DFT results

Calculations on Zn3GeP2Se2 in P-4m2 (temperature: 300) with Boltzmann equation in the hybrid HSE06 yield an average lattice thermal conductivity at 300 K from the Boltzmann transport equation (HSE06) of 16.72 W/(m·K), a κL along the lowest-κ direction at 300 K (HSE06, BTE) of 12.84 W/(m·K), a lattice thermal conductivity anisotropy ratio κ_max/κ_min at 300 K (BTE, HSE06) of 1.45, an average phonon broadening relative to mode frequency at 300 K from the BTE with the HSE06 hybrid functional of 0.76 % and a proportion of lattice thermal conductivity due to interband phonon tunnelling at 300 K (Boltzmann transport, HSE06) of 0.70 %.
Calculations on Os4Te3Se5 in R3 with a learned potential, quasi-harmonic to first order, on a structure that the potential relaxed and DFT didn't yield an axial thermal expansivity (1/c)(dc/dT) at 300 K from an ML potential of 6.3 ppm/K.